Calculated properties

r2SCAN meta-GGA gives the point defect C_S (site 1 of 3) in wurtzite-stannite Cu₂HgSiS₄ (1 out of 16) a substitution energy of 3.70 eV. DFT (PBEsol) predicts that Mg₃HfTiMnN₆ [C2, monoclinic] has a longitudinal acoustic velocity (polycrystalline average) of 8.137 km/s, a transverse acoustic velocity vT in polycrystalline form of 4.939 km/s and a θD from elastic constants of 756.2 K. HSE12s gives PtCoGe(112̄0) surface [P3m1, trigonal] (slab thickness = 4.0 Å) a calculated energy band gap of 0.00 eV. rVV10 gives Nb substituting for As (3-fold site) in alpha-As2Te3 [C2/m] (1 in 12) (remark: doubtful: the moment doesn't fit the electron count, so bands are partly filled on this k-mesh) a total spin magnetic moment of the cell of 0.962 Bohr magnetons and a highest spin moment of any atom of 0.526 Bohr magnetons. PBEsol+U predicts that the point defect V_O (q = 0) (site 2 of 4) in NaCu₂H₂Se₂O₁₀ [C2/m, monoclinic] (34-atom simulation cell) (remark: doubtful: the run may have ended in a false, metastable or unconverged electronic or spin state) has a total spin magnetic moment of the cell of 0.003 Bohr magnetons and a highest spin moment of any atom of 0.001 Bohr magnetons. DFT (PBEsol) gives the point defect V_Se (q = 0) in Y₈SbTe₄Se₃ [R3̄m, rhombohedral] (32-atom simulation cell) a N(E) within ~0.4 eV of EF of 0.513 states/eV per atom. r2SCANh+SOC gives KTaO3 [Pm-3m] a calculated largest energy gap near the Fermi level of 3.267 eV and a calculated HOMO-LUMO energy gap ΔEHL of 3.267 eV. In experiments on it, the band gap is 3.5 eV (perovskite). r2SCAN meta-GGA gives CuCoCl₃Br [P1, triclinic] a N(E) within ~0.4 eV of EF of 0.544 states/eV per atom, a spin polarization ratio near the Fermi energy of -74.72 % and a highest spin moment of any atom of 2.648 Bohr magnetons. r2SCAN+rVV10 gives CaF2-type nickel disilicide(311) surface (slab thickness = 9.8 Å) a surface energy per unit area of 1.69 J/m^2. HSE06 hybrid DFT predicts that PtIn₅(110) surface [I4/mcm, tetragonal] (slab thickness = 7.0 Å) has a workfunction of 4.03 eV. DFT (PBEsol) gives a neutral Hg-on-Ti antisite in TiHg2Cd [P4/mmm] (32-atom cell) a N(E) within ~0.4 eV of EF of 0.726 states/eV per atom, a spin polarization ratio near the Fermi energy of -1.94 %, a total spin magnetic moment of the cell of 3.554 Bohr magnetons and a highest spin moment of any atom of 0.926 Bohr magnetons. HSE12s gives ScHfZr₂ [P4/mmm, tetragonal] a N(E) within ~0.4 eV of EF of 1.144 states/eV per atom. vdW-DF2 gives Al₂SbBi(110) surface [I4̄2d, tetragonal] (slab thickness = 17.7 Å) (remark: doubtful: it includes the strain energy of another functional's geometry) a surface energy per unit area of 0.49 J/m^2. r2SCAN+SOC gives Sc₄Ga₃Si [Pmm2, orthorhombic] a N(E) within ~0.4 eV of EF of 0.667 states/eV per atom. r2SCAN meta-GGA gives BaSrV₄Mo₂O₁₆ [C2/m, monoclinic] a magnetic moment per atom of 0.17 μ_B/atom. DFT (PBEsol) predicts that Ba₂SnTe₃(112̄0) surface [P3̄m1, trigonal] (slab thickness = 11.9 Å) has an electron affinity of 2.79 eV.